{"formula": "Al3AsSe6", "sg": "#157", "xc": "r2SCAN+rVV10", "D_calc [g/cm³]": 4.02, "energy relative to the most stable decomposition products [meV atom⁻¹]": 39, "atomization energy per atom [eV per atom]": 3.79}
{"formula": "RaO2", "sg": "#139", "xc": "r2SCAN+rVV10", "total magnetic moment per atom [μB/atom]": 0.00}
{"formula": "Nb2Se", "sg": "#12", "case": "He_{i}", "xc": "r2SCAN meta-GGA", "interstitial helium binding energy [eV]": -0.05, "relaxation volume of one He interstitial [Å3]": 1.2, "net spin moment change of the simulation cell after inserting one helium atom [μB]": 0.00}
{"formula": "Pd5Tl3", "sg": "#15", "xc": "r2SCAN meta-GGA", "volume [Å³ per atom]": 18.4}
{"formula": "TaPd2Cu", "sg": "#59", "case": "neutral V_{Pd}, Pd-rich growth conditions", "xc": "r2SCAN meta-GGA", "formation energy E_f [eV]": 2.53}
{"formula": "Sm2FeRh5B2", "sg": "#127", "case": "(311)-oriented surface", "xc": "r2SCAN meta-GGA", "surface energy γ [J/m²]": 1.60}
{"formula": "Ni8Zn3Si13", "sg": "#148", "xc": "r2SCAN meta-GGA", "total magnetic moment per atom [μB/atom]": 0.00}
{"formula": "Si4P2S5", "sg": "#132", "case": "carriers: electrons", "xc": "HSE06 hybrid DFT", "min[E_CB2(k) − E_CB1(k)] for k near the CBM (HSE06, up to 5 eV) [eV]": 0.00}
{"formula": "La4Pt6O19", "sg": "Pn-3", "case": "neutral O vacancy", "xc": "r2SCAN meta-GGA", "total magnetic moment change ΔM upon vacancy formation [μB]": -0.12}
{"formula": "MgTiON", "sg": "#129", "case": "(001)-oriented surface, slab: large", "xc": "RPBE", "DFT-RPBE adsorption energy E_ads of H [eV]": 0.43}
{"formula": "Cs2Cd6S7", "sg": "#102", "case": "(101)-oriented surface", "xc": "r2SCAN+rVV10", "surface energy γ [J/m²]": 0.56}
{"formula": "Co2ZnSb", "sg": "P-3m1", "xc": "r2SCAN meta-GGA", "largest site-resolved magnetic moment [μB]": 2.06, "μ0M [T]": 0.00, "magnitude of the spin polarisation of the Fermi-level density of states [%]": 0.00, "energy advantage of parallel spin alignment over the best alternative arrangement [meV per magnetic atom]": -8}